Calculated properties

compound  symmetry  system  method  remark  result
Sn(NMe2)4 adsorbed on α-cristobalite SiO2(101) with 2.4 OSiMe3 and 2.4 OH per nm²  -  molecular adsorption, coverage 0.61 nm⁻²  rev-vdW-DF2//r2SCAN+rVV10  not checked against measurements; one of several forms of this termination; at best metastable, as a reacted form is lower in r2SCAN+rVV10  adsorption energy (negative if bound) -0.67 eV
NH2 adsorbed on Ru(0001) precovered with 1.9 (Cp) per nm²  -  1.59 nm² cell  rev-vdW-DF2  this method missed its lab check on clean surfaces  E$_f$ (vs. NH$_3$(g), H$_2$(g)) -0.63 eV
polar Pca2₁ phase of HfO$_2$ with 12.5 cat.% Ga and 12.5 cat.% Nb  -  at zero stress, single quasirandom Hf$_{24}$Ga$_4$Nb$_4$O$_{64}$ supercell without domain walls, tensor axes: 1 long axis, 3 along P (P = 0 in fluorite)  r2SCAN  not checked against measurements; uncertain, as one strain is very soft  d31 -51.5 pm/V; d32 -3.0 pm/V; d15 -20.7 pm/V; d24 4.4 pm/V
pristine Cu(111)  -  reaction [C5H9O2]* + HfCl4 → Cl* + [C5H9O2]HfCl3* at a full inhibitor layer of pivalic acid (bound by tBuCOOH → C5H9O2* + ½ H2; 3.4 per nm²), cell footprint 1.48 nm², gas pressure set to 10 Pa  transition-state theory on optB88-vdW//r2SCAN+rVV10  not checked against measurements; from a constrained structure, not a true saddle; the top may be a constrained point on the way into the layer; with estimated vibrations  Arrhenius activation energy E$_a$ with the adsorbed state as initial state, T = 250 °C 0.76 eV; decadic logarithm of the rate coefficient in s⁻¹ for reaction out of the adsorbed state at 250 °C 6.3; log10 of the site-normalised forward rate (s⁻¹) at 250 °C, reverse step neglected -2.7
amorphous phase of In-Ga-Zn-O with 5:1:3 cation stoichiometry  -  In atom (with a share of the trapped electrons; neighbours O at 2.11, 2.16, 2.25 and 2.41 Å; nearest metal In at 2.87 Å; 3.38 Å from the defect) at interstitial H (charge -1; as a hydroxyl; nearest metals Zn at 2.6 Å, In at 2.8 Å, In at 2.9 Å, In at 3.1 Å and In at 3.1 Å)  r2SCAN ΔSCF  not checked against measurements; a learned potential made the glass; metals trap two of the electrons, and in HSE06 such forms are almost never as stable as charge +1; includes a lasting rearrangement of the glass; without the cell's charged background, about 0.2 eV higher per unit of positive charge  ΔBE(In 3d) relative to the In mean in the defect-free film -0.23 eV
amorphous oxide of Ga and Zn in the atomic ratio 5:1  -  O atom (neighbours Ga at 1.80 Å (which has 4 O), Ga at 1.82 Å (5 O), Ga at 2.26 Å (5 O); 2.73 Å from the defect) at interstitial H (charge -1; as H on metal; nearest metals Ga at 1.7 Å, Ga at 2.0 Å, Ga at 2.2 Å, Ga at 2.7 Å and Ga at 2.9 Å)  r2SCAN  not checked against measurements; a learned potential made the glass; usually not the lowest form at this charge; without the cell's charged background, about 0.2 eV higher per unit of positive charge; with the core hole its sign may differ  initial-state O 1s core-level binding energy shift relative to the O average in the defect-free film -0.55 eV; initial-state oxygen 1s core-electron binding energy minus that of the same atom without the defect 0.53 eV
β-gallium oxide  -  gallium–oxygen divacancy (v$_\text{Ga}$–v$_\text{O}$), most stable geometry for each charge state  HSE06  not checked against measurements  algebraically smallest eigenvalue of P$_{ij}$, the elastic dipole tensor, in the -1 charge state with E$_F$ at the valence-band edge (positive if the crystal expands) -12.5 eV; second-largest principal value of the elastic dipole tensor P$_{ij}$ at q = -1 with the Fermi level at the valence band edge (positive sign for expansion) 1.8 eV; P$_{max}$(q = -1, E$_F$ = E$_{VBM}$), largest eigenvalue of the elastic dipole tensor (positive = expansion) 6.5 eV
silicon-I  -  boron–manganese defect pair (B$_\text{Si}$–Mn$_\text{i}$), charge 0, spin 2, about Cs symmetry, nucleus: Si with 4 Si at 2.35 to 2.36 Å, 4.8 Å from the atom with the most spin, mean of 2 alike  PBEsol on HSE06 geometries  -  Voronoi spin population of the atom 0.027 electrons
amorphous InGaZnO$_4$ with a low mass density of 5.24 g cm⁻³  -  O atom (bonded to 2 In, 1 Ga and 1 Zn at 1.92 to 2.18 Å), pristine, quenched model 7  HSE06 on r2SCAN geometries  such values missed their lab check; a learned potential made the glass  ¹⁷O NMR quadrupolar coupling parameter C_Q 2.86 MHz
a-HfO$_2$ with a surface OH coverage of 6.7 per nm²  -  tricarbonyl(trimethylenemethane)ruthenium adsorbed on a full inhibitor layer of aniline (bound by aniline + OH* → C6H6N* + H2O; 4.2 per nm²), less one molecule per cell,, in-plane cell area 1.19 nm²  transition-state theory on ωB97M-V//r2SCAN+rVV10  not checked against measurements; one patch of a glass that a learned potential made; with estimated vibrations  log10 of the first-order rate constant for molecular desorption in s⁻¹ at 150 °C 10.7; log10 of the first-order rate constant for molecular desorption in s⁻¹ at 250 °C 12.0; log10 of the first-order rate constant for molecular desorption in s⁻¹ at 350 °C 12.9
amorphous oxide of In and Ga in the atomic ratio 2:1  -  Ga atom (bonded to 4 O; 2.28 Å from the defect) at interstitial H (charge -1; as H on metal; nearest metals In at 1.8 Å, In at 2.2 Å, Ga at 2.3 Å, In at 2.6 Å and Ga at 3.5 Å)  r2SCAN  not checked against measurements; a learned potential made the glass; usually not the lowest form at this charge; without the cell's charged background, about 0.2 eV higher per unit of positive charge; with the core hole its sign may differ  initial-state Ga 1s core-level binding energy shift relative to the Ga average in the defect-free film 0.30 eV; initial-state gallium 1s core-electron binding energy minus that of the same atom without the defect 0.19 eV
amorphous In$_2$O$_3$ (a-In$_2$O$_3$)  -  In atom (neighbours O at 2.12, 2.15, 2.17, 2.17, 2.18 and 2.20 Å; nearest metal In at 3.15 Å; 2.85 Å from the defect) at interstitial H (charge +1; as a hydroxyl; nearest metals In at 2.5 Å, In at 2.6 Å, In at 2.7 Å, In at 2.7 Å and In at 2.7 Å)  LAK on r2SCAN geometries  such values missed their lab check, which had only other elements; a learned potential made the glass  ¹¹⁵In nuclear quadrupole coupling constant (C_Q) -101 MHz; η (EFG) 0.45
gas-phase reaction Ru(dmp)3 → Ru(dmp)2 + dmp  -  dmp: 3-dimethylaminopropyl  PBE0-D3(BJ)  -  reactant Ru-C distance to the leaving group 2.064 Å; reactant Ru-N distance to the leaving group 2.486 Å; total Wiberg-Mayer bond order to the dissociating ligand 0.92; q$_{Bader}$(leaving ligand) in the reactant -0.29 e; electronic dissociation energy to unrelaxed fragments 387 kJ mol⁻¹
gas-phase dissociation Nb(NtBu)(NEt2)⁻ → Nb(NEt2)⁻ + NtBu  -  -  ωB97M-V//ωB97X-D3(BJ)  not checked against measurements; a ground state's spin is unsure; spin-contaminated  D(0 K) 5.26 eV
silicon carbide  P6$_3$mc  substitutional B on the C site at the C-core 90° Shockley partial in the basal plane, 4H polytype, Burgers vector 1/3⟨1-100⟩, line along ⟨11-20⟩, glide plane (0001), core structure: glide set, with the double-period reconstruction, one defect per 12.3 Å of line  r2SCAN  not checked against measurements  core-site defect level (+1/0) above bulk E$_v$ 0.62 eV; core-site defect level (0/-1) above bulk E$_v$ 1.02 eV; bulk defect level (0/-1) above E$_v$ 0.35 eV
near-interfacial V_O in an amorphous Al$_2$O$_3$/InGaZnO$_4$ bilayer, both layers amorphous  -  5.1 angstroms inside the Al$_2$O$_3$ (amorphous) from interface 1  HSE06  one site in one model; one charge is only metastable; this method missed its lab check  (+1/0) charge transition level above the a-InGaZnO$_4$ VBM 3.32 eV
bare alpha-Al$_2$O$_3$ (0001)  -  surface Al atom (bonded to 3 O, and to Cl of the adsorbate; 0.2 Å above the adsorbate-free surface's top heavy atom) beside intact adsorbed Cl2, areal coverage of 0.73 per square nanometer  r2SCAN ΔSCF on r2SCAN+rVV10 geometries  its lab check passed, but had no case like this; at best metastable, as a reacted form is lower  ΔE$_B$(Al 2p3/2) relative to the substrate line 0.22 eV; initial-state Al 2p3/2 chemical shift referenced to the substrate signal -0.03 eV; screening component of the substrate-referenced aluminum 2p3/2 binding-energy shift 0.25 eV
m-phase HfO$_2$ (P21/c), Si dopant at 3.12% of cation sites, non-charge-compensated O vacancies at 3.12% of O sites  -  zero stress, one Hf$_{31}$SiO$_{62}$ special quasirandom structure (SQS)  PBEsol  not checked against measurements  relative energy (polar Pca2_1 phase = 0) -74.0 meV per formula unit
gas-phase reaction GaCl3(OMe2) → GaCl3 + Me2O  -  -  a collision-limit estimate on ωB97M(2)//PBE0-D3(BJ)  not checked against measurements  upper-bound log10 k(p→∞) at 200 °C, with k in s⁻¹ 6.2; upper-bound log10 k(p→∞) at 300 °C, with k in s⁻¹ 8.2; upper-bound log10 k(p→∞) at 400 °C, with k in s⁻¹ 9.6
thermal ALD of Mo3Si on Si-terminated Mo3Si(110) from Mo((CH3)3CN)2(N(CH3)2)2, then SiH2Cl2  -  doses: 10 Pa for 2 s then 100 Pa for 10 s, with 5 s purges  a mean-field microkinetic model on r2SCAN+rVV10//rev-vdW-DF2 (worse than guessing on published processes)  this model missed its lab check; growth from the precursor alone may be false; the model has no sink for the precursor's carbon, so any that stays limits growth; some by-products' volatility is assumed; saturation is unsure, as dense layers rebuild the surface; no growth of Mo3Si, with solid Si3N4 favoured; that may be false, as this functional puts deposition too far uphill  net number of Mo atoms deposited per unit area per cycle at 200 °C 0.00 atoms/nm²; net number of Si atoms deposited per unit area per cycle at 200 °C 0.00 atoms/nm²; net number of Mo atoms deposited per unit area per cycle at 300 °C 0.028 atoms/nm²; net number of Si atoms deposited per unit area per cycle at 300 °C 0.055 atoms/nm²
the reaction Ti(C2H5)Cl3* → Ti(C2H4)Cl3* + H* on Al-terminated Al3Ti(110)  -  -  harmonic transition-state theory on RPBE//rev-vdW-DF2  the program warned about an electronic state; further bonds break past the saddle  log10 k$_{fwd}$ (s⁻¹) at 200 °C 5.2; log10 k$_{fwd}$ (s⁻¹) at 300 °C 6.6; log10 k$_{fwd}$ (s⁻¹) at 400 °C 7.6; base-10 logarithm of the per-site reverse rate constant in s⁻¹ at 300 °C and unit coverages 10.6
hydroxylated m-ZrO$_2$(-111) at a bridging OH coverage of 4.5 nm⁻²  -  F atom (bonded to Zr of the surface; F-surface Zr 2.20 Å) of reacted NF3 (split into NO (with O from the slab, with no bond to the surface) and 3 × F (on Zr)), areal coverage of 0.75 per square nanometer  HSE06 ΔSCF on r2SCAN+rVV10 geometries  its lab check passed, but had no case like this; other products may be lower; less sure, as electrons probably drifted into a level that the hole pulls down  binding energy E$_b$ of the fluorine 1s level with respect to the vacuum level of the surface without adsorbates (calibrated to one measured line) 688.74 eV
gallium arsenide  F-43m  Cu_Ga substitutional defect at a 90° Shockley partial with As core, Burgers vector 1/6⟨112⟩, line along ⟨110⟩, glide plane (111), core structure: glide set, with the double-period reconstruction, one defect per 16.0 Å of line  HSE06 on r2SCAN geometries  the same calculation in r2SCAN missed its lab check in Si; includes the potential of a charged line, which depends on the cell  binding energy to the dislocation (positive = attractive) at a Fermi level 0.25 eV above the VBM 0.94 eV; binding energy to the dislocation (positive = attractive) at a Fermi level 1.11 eV above the VBM 1.18 eV
an isolated pair of neutral Sc and Xe atoms  -  lowest electronic state found, head-on collision, by centre-of-mass energy  scalar-relativistic Hartree-Fock  not checked against measurements  distance of closest approach at 1000 eV 0.615 Å; distance of closest approach at 3000 eV 0.4254 Å